r2SCAN predicts that Mn3Ta2Ge (P63/mmc) has a magnitude of CQ(Mn) of 29.4 MHz, a highest-frequency Mn NQR line of 7.94 MHz, an EFG tensor eigenvalue Vzz for Ge of -8.75 ×10²¹ V/m², a (Vxx − Vyy)/Vzz at the Ge site of 0.00, a magnitude of CQ(Ge) of 41.5 MHz and a highest-frequency Ge NQR line of 6.91 MHz.

r2SCAN gives pyrope garnet Al2Mg3Si3O12 a magnitude of CQ(O) of 3.49 MHz and a highest-frequency O NQR line of 1.02 MHz.